1. CaCuOS [No. 47], at p = 1.5 GPa: PBE maximum first-shell bond length around copper 2.218 Å, change in cell volume -2.111 %
2. CrInO₃ [No. 161]: r2SCAN net magnetization 0.6 μB/atom
3. Pb2BiNbO6 [P4/mmm]: revPBE cell volume per atom 16 A^3/atom
4. BiLuPt [No. 215]: PET-OMAD-S (machine-learned potential) cell volume per atom 25 A^3/atom
5. K5CsS6 [Amm2]: PBE crystallographic density Dx 2.175 g/cc, mean distance to the closest neighbouring atom 2.694 Å, unit-cell edge length a 6.077 Å, cell parameter along the b axis 15.14 Å, length of lattice vector c 8.638 Å, ⟨dNN⟩ (Cs site, 2-fold coordination) 3.436 Å
6. Ba₂LaNaO₁₂Ti₄ [No. 123]: SevenNet-0 (machine-learned potential) (remark: without LO-TO splitting) maximum zone-center phonon frequency (no LO-TO splitting) 781 cm⁻¹
7. CoPSe₃ [No. 148], at p = 2 GPa: r2SCAN+rVV10 cell volume per atom 19 A^3/atom
8. NbVN2 [P4/mmm]: AM05 (remark: doubtful) net magnetization 0.1 μB/atom
9. Ba₂O₆PbTi [No. 38], biaxially strained by +2.4% in the (100) plane: PBEsol hole effective mass (harmonic mean over directions) 1.296 m_0, strain-induced change in total energy 7.325 meV per atom, half-trace of the in-plane stress tensor (compression negative) 3.429 GPa
10. KLiO₆Ta₂ [No. 155]: PBE calculated lowest direct bandgap 2.491 eV
11. Cd₂MgTe₈Zn₅ [No. 156]: PBE cell volume per atom 32 A^3/atom
12. MgO₃Pb₂, freestanding sheet: PBE0@PBE ionisation energy 5.8 eV
13. C₈GeSi₇ [No. 6]: PET-OMAD-S (machine-learned potential) lowest ω_opt(Γ) (< 0 if imaginary) 153.3 cm⁻¹
14. N₄O₄SbTa₃ [No. 8]: r2SCAN (remark: doubtful) conduction-band effective mass 0.95 m_0
15. Sr2Bi2Te5 [P-3m1]: HSE06 calculated VBM–CBM gap 0.0 eV
16. Ag₂Fe₄In₂Sc [No. 194]: PBE calculated gap between occupied and unoccupied bands at the sampled k-points (may overestimate the band gap, reported as 0 below 0.1 eV) 0.00 eV